Computed values

a free-standing (001) film of 6 cation layers cut from polar orthorhombic (Pca21) HfO2, polar axis c, 1×2 cell, with 2 × (OH⁻ added on the positive face and H⁺ added on the negative face), doped with 1 Ba for Hf and 1 O vacancy per 52 Å² cell, dopants in the outermost cation layer at the polarization's positive face by r²SCAN on r²SCAN+rVV10 geometries (remark: not checked against measurements; sensitive to the arrangement of H) => vacuum-level step change ΔΔE_vac (doped minus undoped, positive minus negative side of the polarisation) 0.22 eV
rutile-phase TiO₂ containing 2 Bi in place of Ti and 1 vacant O site per 16 formula units, lowest arrangement found, stress-free, space group Cm by r²SCAN+rVV10 (remark: not checked against measurements; the rutile cell can't hold a distortion that may lower it) => effective coordination number (ECoN) of Ti 5.7, largest titanium shift from the ideal position 0.36 angstrom, largest oxygen shift from the ideal position 0.30 angstrom
cleavage of the SiHFI–I bond in gas-phase SiHFI₂ by B2GP-PLYP-D3(BJ)//ωB97X-D3(BJ) (remark: not checked against measurements) => bond cleavage energy at 0 K 3.13 eV
dried amorphous SiO2, with strained, exposed Si and 1.4 free OH per nm², C atom (in C2H6N; bonded to 3 H and N; one of 2 alike) of reacted Ta(NMe2)5 (split into C8H24N4Ta (on O) and C2H6N (on Si)), coverage 0.69 per nm² by r²SCAN+rVV10 (remark: one small patch, and a learned potential made the glass; the surface is metastable, as it has a lower form; other products may be lower) => length of the shortest carbon–hydrogen bond 1.09 angstrom, longest C–H bond length 1.10 angstrom, carbon–nitrogen bond length 1.45 angstrom, height z (z = 0 at the top heavy atom of the adsorbate-free surface) 0.5 angstrom
reaction Ru(EtCp)(dmpd)* → Ru(EtCp)* + dmpd* on Ru(10-11), dmpd: 2,4-dimethylpentadienyl by r²SCAN+rVV10//rev-vdW-DF2 (remark: this method puts whole depositions too far uphill) => surface reaction energy ΔE, each adsorbate in its own cell -3.63 eV
cubic copper (Cu) in Fm3̄m, no. 225, bound vacancy–boron pair by r²SCAN+rVV10 on rescaled r²SCAN geometries (remark: not checked against measurements) => log₁₀ cv for 50% B trapping at 100 °C (cv in vacancies per host atom) -19.6, log₁₀ cv for 50% B trapping at 400 °C (cv in vacancies per host atom) -11.8, log₁₀ cv for 50% B trapping at 800 °C (cv in vacancies per host atom) -8.2
zinc-blende SiGe in F-43m, vacancy of Ge next to interstitial F, an ordered alloy, charge -2, spin 1/2, about Cs symmetry, nucleus: F with 1 Si at 1.62 Å, part of the defect, 2.77 Å from the atom with the most spin by r²SCAN on HSE06 geometries => site spin magnetisation (Voronoi-cell integration) 0.024 electrons
La-substituted m-phase ZrO₂ (P21/c) with a La cation fraction of 18.8% and a compensating O-vacancy fraction of 4.69%, stress-free, one quasi-random Zr26La6O61 cell by r²SCAN+rVV10 => one third of the trace of the static dielectric tensor at fixed strain 21.5, lowest principal static dielectric constant at constant strain 19.1, intermediate principal value of the clamped static dielectric tensor 21.9, greatest principal value of the static relative permittivity tensor at zero strain change 23.7
m-zirconium(IV) oxide, Auᵢ center by DD-RSH-CAM => closest gold–oxygen distance, charge state +3 1.95 angstrom, closest gold–oxygen distance, charge state +1 2.05 angstrom, closest gold–oxygen distance, charge state -1 2.18 angstrom
amorphous mixed oxide of indium, gallium and zinc in the atomic proportions 3:1:1, O atom (bonded to 1 In, 1 Ga and 2 Zn; to 2 In, 1 Ga and 1 Zn without the defect; 2.19 Å from the defect) at an O vacancy (charge 0; the missing O was bonded to 2 In and 1 Zn; nearest metals In at 1.7 Å, Zn at 1.8 Å, In at 1.9 Å, In at 3.3 Å and Zn at 3.3 Å) by r²SCAN (remark: not checked against measurements; a learned potential made the glass; it may ionize in a larger cell; includes a lasting rearrangement of the glass; with the core hole its sign may differ) => initial-state O 1s binding energy relative to the average for oxygen in the defect-free film -0.46 eV, initial-state oxygen 1s core-electron binding energy minus that of the same atom without the defect -0.04 eV
diamond (carbon), Cl_C center, charge +1, spin 1, about C2v symmetry, nucleus: C with 4 C at 1.52 to 1.55 Å, 2.26 Å from the atom with the most spin, mean of 2 alike by DD-PBE0 on HSE06 geometries => ¹³C Fermi contact term a 13.9 MHz, dipolar ¹³C hyperfine coupling constant T (A∥ = a_iso + 2T) 1.21 MHz, site spin magnetisation (Voronoi-cell integration) 0.023 electrons
amorphous In-Ga oxide (In:Ga = 2:1), O atom (bonded to 2 In and 1 Ga; 2.49 Å from the defect) at interstitial H (charge +1; as a hydroxyl; nearest metals Ga at 2.4 Å, In at 2.7 Å, Ga at 2.8 Å, Ga at 3.0 Å and In at 3.2 Å) by r²SCAN (remark: such values missed their lab check; a learned potential made the glass) => ¹⁷O quadrupole coupling constant (C_Q) 5.99 MHz, asymmetry parameter of the nuclear quadrupole interaction 0.13
glassy InGaZnO₄, In atom (bonded to 5 O; to 4 O without the defect; 3.03 Å from the defect) at an O vacancy holding two H (charge +2; as one H on metal and a hydroxyl; the missing O was bonded to 2 In and 1 Ga; nearest metals Ga at 1.8 Å, In at 2.1 Å, In at 3.0 Å, Ga at 3.7 Å and Ga at 3.7 Å) by r²SCAN (remark: such values missed their lab check, which had only other elements; a learned potential made the glass) => ¹¹⁵In NMR quadrupolar coupling parameter C_Q 271 MHz, asymmetry parameter of the nuclear quadrupole interaction 0.40
orthorhombic titanium disilicide (TiSi₂) in Cmcm, no. 63, random distribution of interstitial oxygen, 6.1 per 100 lattice sites by GGA-PBEsol => typical spacing from one oxygen atom to the closest other oxygen atom 3.69 angstrom, typical distance d(O–Ti) to the closest Ti atom 2.05 angstrom, typical distance d(O–Si) to the closest Si atom 1.67 angstrom, typical spacing from one titanium atom to the closest other titanium atom 3.31 angstrom, typical distance d(Ti–Si) to the closest Si atom 2.52 angstrom, typical spacing from one silicon atom to the closest other silicon atom 2.51 angstrom
surface dissociation step CH₂NH* + * → CHNH* + H* on Co/Si-terminated CoSi(100) by harmonic transition-state theory on r²SCAN+rVV10//rev-vdW-DF2 (remark: the same calculation in rev-vdW-DF2 missed its lab check on barriers; the slab's lower magnetic state isn't used) => log10 k_fwd (s⁻¹) at 200 °C 5.8, log10 k_fwd (s⁻¹) at 300 °C 7.1, log10 k_fwd (s⁻¹) at 400 °C 8.1, log10 of the reverse rate coefficient in s⁻¹ per surface site at 300 °C, for unit coverages of the reacting species 10.8, common logarithm of the reaction probability per molecule striking the surface from the gas at 300 °C 0.0
layer of CO adsorbed on the nitrogen-terminated (101̄1) face of epsilon-TaN, 1.12 nm² cell by RPBE//rev-vdW-DF2 (remark: not checked against measurements; the surface itself rearranges; at best metastable in rev-vdW-DF2; a forced packing, past saturation) => integral adsorption energy per adsorbate at 15.2 nm⁻² (negative if bound) 0.14 eV
gas-phase reaction Sn(tBu)(NMe2)3 → SnH(NMe2)3 + Me2C=CH2 by PBE0-D3(BJ) => magnitude of the imaginary vibrational frequency at the first-order saddle point 893 1/cm, breaking C-H bond length in the transition state 1.774 angstrom, breaking Sn-C bond length in the transition state 2.422 angstrom, RTS(Sn-H) for bond formation 1.903 angstrom
CO₂* → CO* + O* on the Si-terminated tetragonal MoSi₂(112) surface by optB88-vdW//rev-vdW-DF2 (remark: not checked against measurements) => surface reaction energy ΔE, each adsorbate in its own cell -0.16 eV
amorphous mixed oxide of indium, gallium and zinc in the atomic proportions 1:1:4, O atom (bonded to 3 Zn; 1.90 Å from the defect) at interstitial H (charge +1; as a hydroxyl; nearest metals Zn at 2.3 Å, Zn at 2.4 Å, Zn at 2.4 Å, Zn at 2.6 Å and Zn at 2.7 Å) by LAK on r²SCAN geometries (remark: such values missed their lab check; a learned potential made the glass; includes a lasting rearrangement of the glass) => ¹⁷O quadrupole coupling constant (C_Q) 2.82 MHz
Si–O bond cleavage by aqueous H₂F₃⁻ in the low-k organosilicate cluster model Si(CH₃)(OH)₂-OSiH₃, 3 further explicit waters, etchant at 1 mol/L, associative path by LC-ωPBE-D3(BJ)/SMD//B3LYP-D4 (remark: this method missed its lab check) => free energy of the pre-reaction complex with respect to the isolated reactants at 25 °C 14.2 kJ/mol, free energy of TS1 (Si–F formation with H transfer) relative to the isolated reactants at 25 °C 61.2 kJ/mol, relative Gibbs energy of intermediate 1 (adduct, 25 °C, separated reactants = 0) 37.3 kJ/mol, ΔG(separated reactants → TS2) at 25 °C (H transfer) 53.7 kJ/mol, Gibbs free energy change from the separated reactants to the second intermediate, an adduct, at 25 °C 53.6 kJ/mol, G(TS3) − G(separated reactants) at 25 °C for Si–O bond breaking with 2 H transfers 56.5 kJ/mol
MoO₂I₂(ads) on Mo(111) by detailed balance with unit sticking on optB88-vdW//rev-vdW-DF2 (remark: the same calculation in rev-vdW-DF2 missed its lab check on binding energies; a bond is so stretched that an adsorbate may be little more than its pieces; some starts fell apart, so it may be short-lived) => log₁₀ of the desorption rate coefficient in s⁻¹ at 200 °C -57.2, log₁₀ of the desorption rate coefficient in s⁻¹ at 300 °C -44.1, log₁₀ of the desorption rate coefficient in s⁻¹ at 400 °C -34.8
isolated neutral Mg–Ca atom pair, lowest electronic state found, relative to the separate atoms by scalar-relativistic CCSD(T) (remark: not checked against measurements) => interaction energy at a separation of 0.125 Å 11918.7 eV, interaction energy at a separation of 0.15 Å 8693.0 eV, interaction energy at a separation of 0.2 Å 5013.4 eV, interaction energy at a separation of 0.25 Å 3144.1 eV, interaction energy at a separation of 0.3 Å 2124.2 eV, interaction energy at a separation of 0.35 Å 1527.4 eV
Er-doped rocksalt AlN with 41.7% of the cation sites substituted, stress-free, one quasi-random Al28Er20N48 cell by r²SCAN+rVV10 => Al effective coordination number 4.5, average bond distance of Al to its bonded neighbors 2.011 angstrom, Er effective coordination number 5.6, average bond distance of Er to its bonded neighbors 2.327 angstrom, N effective coordination number 4.3, average bond distance of N to its bonded neighbors 2.095 angstrom
a-Al₂O₃ (7.2 OH/nm²), C atom (bonded to H, C and N; 2.2 Å above the adsorbate-free surface's top heavy atom) of intact adsorbed imidazole, coverage 0.90 per nm² by PBEsol ΔSCF on r²SCAN+rVV10 geometries (remark: not checked against measurements; one small patch, and a learned potential made the glass; the surface is metastable, as it has a lower form) => core-level C 1s binding-energy shift (relative to C bonded to H, C and N in gaseous imidazole, 1.37 and 1.37 Å from its heavy neighbours) 0.53 eV